First-principles data

We ran r²SCAN on CdTl<sub>2</sub>Cl<sub>2</sub> (I4/mmm) and found that its formation energy is -0.72 eV per atom. We ran HSE06 on BaMgCu (P4/nmm) (remark: doubtful: it includes the strain energy of another functional's geometry) and found that its formation energy is -0.03 eV per atom. When CsRb<sub>2</sub>I<sub>3</sub> (P-3m1) is calculated with rSCAN, the formation energy is -1.81 eV per atom. When Pb<sub>6</sub>S<sub>2</sub>Se<sub>3</sub>Te (P2/m) is calculated with PBEsol, the formation energy is -0.51 eV per atom. When RuAg (P3m1) is calculated with PBEsol, the formation energy is 0.35 eV per atom. We ran PBEsol on LiAgZnSiSe<sub>4</sub> (I-4) and found that its formation energy is -0.57 eV per atom. When CsVAs<sub>2</sub> (Fd-3m) is calculated with LDA, the formation energy is -0.22 eV per atom. We ran PBEsol on K<sub>3</sub>AuSe<sub>2</sub> (R-3c) and found that its formation energy is -0.94 eV per atom. When ScZrGe<sub>4</sub> (F-43m) is calculated with HSE06, the formation energy is -0.03 eV per atom. When K<sub>2</sub>RbScI<sub>6</sub> (R3) is calculated with optPBE-vdW (remark: doubtful: it includes the strain energy of another functional's geometry), the formation energy is -1.70 eV per atom. We ran LDA on W<sub>5</sub>Ru<sub>3</sub> (P4/mmm) and found that its formation energy is 0.30 eV per atom. When MgCd<sub>3</sub>Zn<sub>3</sub>Te<sub>7</sub> (R3m) is calculated with PBEsol, the formation energy is -0.43 eV per atom. When La<sub>2</sub>TaNb<sub>3</sub>Co<sub>4</sub> (C222) is calculated with optB86b-vdW (remark: doubtful: it includes the strain energy of another functional's geometry), the formation energy is -0.07 eV per atom. We ran r²SCAN on LaPdGa (Imm2) and found that its formation energy is -0.89 eV per atom. We ran MS2 on W<sub>2</sub>Ru<sub>3</sub>Pt<sub>3</sub> (P-6m2) and found that its formation energy is -0.20 eV per atom. We ran r2SCAN+D3(BJ) on In4TeSeS2 (R3m) and found that its formation energy is -0.63 eV per atom.